Calculated properties

Na2LaBiTe2S2 in P2/m, no. 10 by r²SCAN (remark: doubtful: two programs disagree under PBEsol) → hole conductivity effective mass (directional harmonic mean) 0.526 mₑ
In2Te5 in I4/m, no. 87 by HLE16 (remark: doubtful) → hole conductivity effective mass (directional harmonic mean) 0.781 mₑ
LaGaSe2 in Pm, no. 6 by GGA-PBEsol → hole conductivity effective mass (directional harmonic mean) 0.317 mₑ
GaNbO4 in Cmcm, no. 63 by vdW-DF-C09 → hole conductivity effective mass (directional harmonic mean) 1.473 mₑ
ZnInPS in R3m, no. 160 by mBJ → hole conductivity effective mass (directional harmonic mean) 0.342 mₑ
MgHgZnS3 in P3m1, no. 156 by GLLB-SC → hole conductivity effective mass (directional harmonic mean) 0.494 mₑ
CaBeSi2N4 in I-4, no. 82 by r²SCAN → hole conductivity effective mass (directional harmonic mean) 4.035 mₑ
LuAl2N3 in Imm2, no. 44 by r²SCAN → hole conductivity effective mass (directional harmonic mean) 1.579 mₑ
NaInW2O8 in P-3m1, no. 164 by r²SCAN → hole conductivity effective mass (directional harmonic mean) 2.700 mₑ
InBNP in P3m1 by LAK → hole conductivity effective mass (directional harmonic mean) 0.318 mₑ
Mg3Se2Te in Imm2, no. 44 by WC → hole conductivity effective mass (directional harmonic mean) 0.726 mₑ, isotropic shear modulus μ (Hill approximation) 13.69 GPa, Young's modulus (Voigt–Reuss–Hill average) 37.23 GPa, polycrystalline Poisson's ratio ν (Hill average) 0.360, polycrystalline longitudinal elastic wave velocity v_l 4.264 km s⁻¹
ScBr2I in C2/m, no. 12 by sX-LDA → hole conductivity effective mass (directional harmonic mean) 0.662 mₑ
ordered Cd0.5Mg0.5S0.25Te0.75 in Pmm2, no. 25 by LDA → hole conductivity effective mass (directional harmonic mean) 0.272 mₑ
Ca4As2HI in R-3m, no. 166 by r²SCAN → hole conductivity effective mass (directional harmonic mean) 0.982 mₑ
K2TlTaSe4 in I-42m, no. 121 by LDA → hole conductivity effective mass (directional harmonic mean) 0.770 mₑ
Mg2BeHgZn2TeS5 in P1, no. 1 by r²SCAN (remark: doubtful) → hole conductivity effective mass (directional harmonic mean) 0.859 mₑ
ordered Mg0.25Hg0.25Zn0.5Te0.5Se0.5 in C2, no. 5 by r2SCAN+D4 → hole conductivity effective mass (directional harmonic mean) 0.300 mₑ
HgAsP in R3m, no. 160 by r2SCAN-L → hole conductivity effective mass (directional harmonic mean) 0.354 mₑ
Ag2HgSiTe4 in I-42m, no. 121 by r²SCAN (remark: doubtful: the gap is so narrow that the bands may be inverted) → hole conductivity effective mass (directional harmonic mean) 0.094 mₑ
ordered CuIn0.5Ga0.5O2 in P-6m2, no. 187 by r2SCAN+D3(BJ) (remark: doubtful) → hole conductivity effective mass (directional harmonic mean) 3.185 mₑ
Al6P2AsSb3 in P3m1, no. 156 by GGA-PBEsol (remark: doubtful: the gap is so narrow that the bands may be inverted) → hole conductivity effective mass (directional harmonic mean) 0.275 mₑ
KBaSb in P63/mmc, no. 194 by mBEEF → hole conductivity effective mass (directional harmonic mean) 0.233 mₑ
Cs2CaI3Cl in Immm, no. 71 by r2SCAN+D3(BJ) (remark: doubtful) → hole conductivity effective mass (directional harmonic mean) 1.541 mₑ
ScSbO4 in P21/c, no. 14 by MGGAC → hole conductivity effective mass (directional harmonic mean) 1.831 mₑ
TiSn2S3Se3 in P3m1, no. 156 by rVV10 (remark: doubtful: the gap is so narrow that the bands may be inverted) → hole conductivity effective mass (directional harmonic mean) 0.196 mₑ
LiScSSe in P3m1, no. 156 by r²SCAN → hole conductivity effective mass (directional harmonic mean) 0.443 mₑ, isotropic shear modulus μ (Hill approximation) 17.47 GPa, Young's modulus (Voigt–Reuss–Hill average) 47.10 GPa, elastic stiffness constant C11 108.8 GPa, elastic stiffness constant C12 31.60 GPa
La2LuScO6 in P-6m2, no. 187 by TASK → hole conductivity effective mass (directional harmonic mean) 1.737 mₑ
CaMg2S3 in Immm by vdW-DF → hole conductivity effective mass (directional harmonic mean) 0.583 mₑ
ScYAlN3 in P-3m1 by r²SCAN → hole conductivity effective mass (directional harmonic mean) 0.452 mₑ
ordered Hg0.125Zn0.875Se in P3m1, no. 156 by GGA-PBEsol → hole conductivity effective mass (directional harmonic mean) 0.239 mₑ, isotropic shear modulus μ (Hill approximation) 26.00 GPa, Young's modulus (Voigt–Reuss–Hill average) 68.51 GPa, elastic stiffness constant C11 97.91 GPa, elastic stiffness constant C12 47.51 GPa
InGa5As6 in R3, no. 146 by MS-PBEl → hole conductivity effective mass (directional harmonic mean) 0.066 mₑ
Ba2SrB2O6 in R-3m, no. 166 by GGA-PBEsol (remark: doubtful) → hole conductivity effective mass (directional harmonic mean) 1.661 mₑ